DFT results

the gas-phase protolysis In(OH)2Cl + H2O → In(OH)3 + HCl
functional: ωB97X-D3(BJ)
In–O internuclear separation for the new bond in the first-listed product: 1.97 angstrom
BO_Mayer(In–O) of the new bond in product 1: 1.04
q_Hirshfeld(In) in product 1: 0.83 e
length of the newly formed H–Cl bond in the second product: 1.28 angstrom
H–Cl Mayer bond order in the second product (new bond): 0.99